First-principles data

* BaSm2Te4 (Pnma): r2SCAN+rVV10 incompressibility 41 GPa
* pyrargyrite (silver thioantimonite): a fit to the RPA's screening (on r2SCAN's bands) range-separation parameter μ 1.29 Å⁻¹